Computed values

DFT-PBEsol gives GeO₆Si₂ (#21) a density of 2.836 g/cm³, a mean distance to the nearest neighbour of 1.629 Å, a lattice constant a of 5.140 Å, a lattice constant b of 9.043 Å, a lattice constant c of 5.664 Å and a mean distance from Si to its 4 nearest neighbours of 1.616 Å. DFT-PBEsol predicts that ordered Al₀.₅In₀.₅Sb (#115) has a density of 5.026 g/cm³, a mean distance to the nearest neighbour of 2.716 Å, a mean distance from Al to its 4 nearest neighbours of 2.687 Å and a mean distance from In to its 4 nearest neighbours of 2.805 Å. DFT-PBE gives AlGaInO₆Sc (#146) a density of 4.937 g/cm³, a mean distance to the nearest neighbour of 1.988 Å, a lattice constant a of 5.170 Å, a lattice constant c of 15.37 Å, a mean distance from Al to its 6 nearest neighbours of 1.956 Å and a mean distance from In to its 6 nearest neighbours of 2.211 Å. DFT-PBEsol gives ordered HfSn₀.₅Si₀.₂₅Ge₀.₂₅O₄ (#115) a density of 7.535 g/cm³, a mean distance to the nearest neighbour of 1.862 Å, a lattice constant a of 6.690 Å, a lattice constant c of 6.440 Å, a mean distance from Si to its 4 nearest neighbours of 1.655 Å and a mean distance from Ge to its 4 nearest neighbours of 1.762 Å. DFT-PBEsol gives ordered HfMo₀.₅W₀.₅O₅ (#8) a density of 6.994 g/cm³, a mean distance to the nearest neighbour of 1.884 Å, a lattice constant a of 7.791 Å, a lattice constant b of 7.558 Å, a lattice constant c of 7.055 Å and a β of the conventional cell of 114.4 °. DFT-PBE predicts that 3C-CSi (#216) has a density of 3.171 g/cm³, a mean distance to the nearest neighbour of 1.896 Å, a mean distance from C to its 4 nearest neighbours of 1.896 Å and a mean distance from Si to its 4 nearest neighbours of 1.896 Å. When it is measured, the density is 3.15 g/cm³ (β, single crystal, whisker). DFT-PBE gives Hf3WO8 (P1) a density of 10.27 g/cm³, a mean distance to the nearest neighbour of 2.069 Å, a lattice constant a of 5.099 Å, a lattice constant b of 5.149 Å, a lattice constant c of 5.314 Å and a mean distance from Hf to its 7 nearest neighbours of 2.148 Å. DFT-PBEsol predicts that AlInS₃ (#155) has a density of 4.061 g/cm³, a mean distance to the nearest neighbour of 2.447 Å, a lattice constant a of 6.317 Å, a lattice constant c of 16.89 Å and a mean distance from S to its 2 nearest neighbours of 2.435 Å. DFT-PBEsol gives NaLiBa2Ca4N2 (Amm2) a density of 2.523 g/cm³, a mean distance to the nearest neighbour of 2.707 Å, a lattice constant a of 6.376 Å, a lattice constant b of 7.352 Å, a lattice constant c of 13.84 Å and a mean distance from Ba to its 2 nearest neighbours of 2.791 Å. DFT-PBE gives In2Ga2PSb3 (C2) a density of 5.226 g/cm³, a mean distance to the nearest neighbour of 2.574 Å, a lattice constant a of 13.85 Å, a lattice constant b of 6.266 Å, a lattice constant c of 6.258 Å and a β of the conventional cell of 116.4 °. DFT (r2SCAN) predicts that ordered Mg₀.₂₅Zn₀.₇₅F₂ (#71) has a density of 4.535 g/cm³, a mean distance to the nearest neighbour of 2.000 Å, a lattice constant a of 6.216 Å, a lattice constant b of 6.619 Å, a lattice constant c of 6.629 Å and a mean distance from Mg to its 6 nearest neighbours of 1.995 Å. DFT-PBEsol predicts that Al₃Ga₂InN₆ (#8) has a density of 5.034 g/cm³, a mean distance to the nearest neighbour of 1.918 Å, a lattice constant a of 16.68 Å, a lattice constant b of 3.193 Å, a lattice constant c of 5.194 Å and a β of the conventional cell of 90.16 °. DFT-PBE gives Hf4Te3SO20 (Pm) a density of 4.819 g/cm³, a mean distance to the nearest neighbour of 1.797 Å, a lattice constant a of 7.134 Å, a lattice constant b of 5.807 Å, a lattice constant c of 12.06 Å and a β of the conventional cell of 92.17 °. DFT-PBE gives ordered Cd₀.₇₅Hg₀.₂₅Se₀.₂₅S₀.₇₅ (#6) a density of 5.466 g/cm³, a mean distance to the nearest neighbour of 2.580 Å, a lattice constant a of 6.927 Å, a lattice constant b of 4.250 Å, a lattice constant c of 7.357 Å and a β of the conventional cell of 90.03 °. DFT-PBEsol predicts that GeO₈SiSnZr (#6) has a density of 5.762 g/cm³, a mean distance to the nearest neighbour of 1.902 Å, a lattice constant a of 4.532 Å, a lattice constant b of 3.026 Å, a lattice constant c of 9.218 Å and a β of the conventional cell of 90.53 °. DFT-PBEsol gives SnHf2SiO8 (Pm) a density of 7.829 g/cm³, a mean distance to the nearest neighbour of 1.946 Å, a lattice constant a of 4.630 Å, a lattice constant b of 3.101 Å, a lattice constant c of 9.334 Å and a β of the conventional cell of 91.13 °.